Within MS1, IrRuCaSi2 (space group #119) is found to have a calculated electronic band gap of 0.00 eV. Within r2SCAN+SOC, Ti2ScN (space group #65) is found to have a formation energy per atom of -1.04 eV atom⁻¹. Si2ClF5 (space group #107) was studied in DFT-HSE06 (remark: without LO-TO splitting), where its top zone-centre optical mode equals 939 cm^-1. Within PET-OMat-S (machine-learned potential), ordered SnSe0.75Te0.25 (space group #166) ((0001) in-plane biaxial strain of +0.75%) (remark: without LO-TO splitting) is found to have a top zone-centre optical mode of 153 cm^-1. Within DFT-PBEsol, Al2BP3 (space group #119) (remark: without LO-TO splitting) is found to have a top zone-centre optical mode of 639 cm^-1. Within DFT (LDA), L12 Ni3Ti is found to have a softest optical mode frequency at q = 0 (negative if unstable) of 209.9 cm^-1. V2GaYO8 (space group #82) was studied in DFT-r2SCAN, where its crystallographic density D_x equals 4.984 g/cm^3, its nearest-neighbor distance averaged over all atoms equals 1.798 angstrom, its unit cell dimension a equals 4.815 angstrom, its unit-cell parameter c equals 11.17 angstrom and its average of the 8 shortest interatomic distances from the Ga site equals 2.203 angstrom. InPdHfMg (space group #216) was studied in PBEsol+DMFT, where its highest long-lived on-site d-electron moment in the paramagnetic (PM) phase equals 0.017 Bohr magnetons, its largest equal-time local magnetic moment of any d shell equals 0.724 Bohr magnetons and its effective mass enhancement equals 1.007. Mo2HfSe5Te (space group #8) was studied in r2SCAN+rVV10, where its softest optical mode frequency at q = 0 (negative if unstable) equals 55.24 cm^-1. Cu4AgZr (space group #216) was studied in DFT-r2SCAN, where its electron-phonon coupling parameter equals 0.510 and its electron mean free path (EMFP) at 300 K equals 4.053 nm. Mn4Fe (space group #87) (under 4 GPa) was studied in DFT-r2SCAN, where its calculated electronic band gap equals 0.00 eV. GaInS3 (space group #36) was studied in BEEF-vdW, where its formation energy per atom equals -0.68 eV atom⁻¹.